{"compound": "cubic Si₃As₄", "space_group": "P-43m, cubic", "method": "r²SCAN+rVV10", "computed band-gap energy [eV]": 0.61}
{"compound": "monoclinic P₂TeSe₂", "space_group": "C2/m, monoclinic", "method": "HSE", "computed band-gap energy [eV]": 0.87}